{"formula": "gas-phase reaction SnH2(OH2) → SnH2 + H2O", "xc": "PBE0-D3(BJ)", "length of the Sn-O bond to the dissociating ligand before dissociation [angstrom]": 2.455, "total WMBO to the leaving ligand": 0.27, "relaxed bond force constant k_relaxed for the bond that dissociates [N/m]": 44, "QTAIM charge of the leaving ligand in the reactant [e]": 0.05, "De (frozen fragment geometries) [kJ mol⁻¹]": 60}
{"formula": "gas-phase reaction SnCl3(OtBu) → SnCl3 + OtBu", "xc": "PBE0-D3(BJ)", "length of the Sn-O bond to the dissociating ligand before dissociation [angstrom]": 1.927, "total WMBO to the leaving ligand": 0.78, "relaxed bond force constant k_relaxed for the bond that dissociates [N/m]": 351, "QTAIM charge of the leaving ligand in the reactant [e]": -0.56, "De (frozen fragment geometries) [kJ mol⁻¹]": 309}